r2SCAN+D4 predicts that monoclinic BClO in P2$_{1}$/c has a net magnetic moment μ of 0.00 μB per atom.